DFT results

## cubic spinel cadmium indium oxide, under an applied pressure of 12 GPa
DD-r2SCANH results
computed lowest direct band-gap energy E_dir: 3.659 eV

## CoFeTaTi (F4̄3m)
DFT (LDA) results
remark: without LO-TO splitting
highest-frequency Γ mode without LO–TO splitting: 257 cm-1